{"formula": "Ti3Pt2Ga", "sg": "P4/mmm", "case": "neutral point defect V(Pt), simulation box of 24 atoms", "xc": "r2SCAN", "mean outward shift of the defect site's first shell of neighbours [Å]": -0.005, "largest shift of a host atom [Å]": 0.124}
{"formula": "ThFe2Si2", "sg": "I4/mmm", "case": "neutral point defect V(Si), simulation box of 25 atoms", "xc": "PBEsol", "mean outward shift of the defect site's first shell of neighbours [Å]": -0.216, "largest shift of a host atom [Å]": 0.222}
{"formula": "Al2PAs", "sg": "C2/m", "case": "neutral point defect V(P), simulation box of 32 atoms", "xc": "r2SCAN", "mean outward shift of the defect site's first shell of neighbours [Å]": 0.134, "largest shift of a host atom [Å]": 0.163}
{"formula": "NaBi2TaO6", "sg": "R3", "case": "neutral point defect Ta(Na), simulation box of 40 atoms", "xc": "r2SCAN", "mean outward shift of the defect site's first shell of neighbours [Å]": -0.324, "largest shift of a host atom [Å]": 0.918}
{"formula": "Hf2NbGe", "sg": "P4/mmm", "case": "neutral point defect Hf(Ge), simulation box of 32 atoms", "xc": "r2SCAN", "mean outward shift of the defect site's first shell of neighbours [Å]": 0.067, "largest shift of a host atom [Å]": 0.124}
{"formula": "Rb2CoNi2S4", "sg": "Fmmm", "case": "neutral point defect Co(Ni), simulation box of 36 atoms", "xc": "r2SCAN", "mean outward shift of the defect site's first shell of neighbours [Å]": 0.001, "largest shift of a host atom [Å]": 0.034}
{"formula": "AsS (arsenic monosulfide)", "sg": "C2/m", "case": "neutral point defect S(As), simulation box of 36 atoms", "xc": "rVV10", "mean outward shift of the defect site's first shell of neighbours [Å]": 0.254, "largest shift of a host atom [Å]": 0.434}
{"formula": "Ni6ZnGa8", "sg": "R-3", "case": "neutral point defect V(Ga) (6-fold site), simulation box of 30 atoms", "xc": "r2SCAN", "mean outward shift of the defect site's first shell of neighbours [Å]": -0.045, "largest shift of a host atom [Å]": 0.065}
{"formula": "LaY3As4", "sg": "Cmmm", "case": "neutral point defect La(Y) (site 1 of 2), simulation box of 32 atoms", "xc": "r2SCAN", "mean outward shift of the defect site's first shell of neighbours [Å]": 0.067, "largest shift of a host atom [Å]": 0.073}
{"formula": "Y2CrAgC", "sg": "P4/mmm", "case": "neutral point defect V(Ag), simulation box of 30 atoms", "xc": "r2SCAN", "mean outward shift of the defect site's first shell of neighbours [Å]": 0.008, "largest shift of a host atom [Å]": 0.034}
{"formula": "NaYO2 (sodium yttrium oxide)", "sg": "C2/c", "case": "neutral point defect V(O) (6-fold site), simulation box of 32 atoms", "xc": "r2SCAN", "mean outward shift of the defect site's first shell of neighbours [Å]": 0.042, "largest shift of a host atom [Å]": 0.064}
{"formula": "Ti5Pt3Ni2Ge5", "sg": "C2", "case": "neutral Ti vacancy (site 3 of 3), 30-atom cell", "xc": "r2SCAN", "mean outward shift of the defect site's first shell of neighbours [Å]": -0.018, "largest shift of a host atom [Å]": 0.141}